{"formula": "ordered MgTe₀.₈S₀.₂", "sg": "I4̄m2, tetragonal", "case": "neutral vacant S site", "xc": "r²SCAN+rVV10", "vacancy-induced change in total magnetic moment [μB]": 0.00}
{"formula": "Y₆FeBi₂(112̄0)", "sg": "P6̄2m, hexagonal", "xc": "r2SCAN", "γ_surf [J/m²]": 0.88}
{"formula": "Li₄CoH₅", "sg": "I4/m, tetragonal", "xc": "r2SCAN", "bulk modulus K [GPa]": 50}
{"formula": "GeAs₄Se₇", "sg": "P3̄m1, trigonal", "case": "Rh at the Ge position", "xc": "a hydrogen-like model (on r²SCAN+rVV10's band mass)", "remark": "a hydrogen-like estimate", "donor CTL below the CB minimum [eV]": 0.00, "energy separation between the deepest defect level and the nearest band edge [eV]": 0.00}